Simulation summary

[GGA-PBEsol] GdS (gadolinium monosulfide) [Fm3̄m] (remark: not the ground state): θD^el = 321.9 K [lab value: Debye temperature = 325 K (NaCl structure, from elastic constants, from measured elastic constants)]
[r²SCAN] InGa₂PAs₂ [P3m1]: θD^el = 326.8 K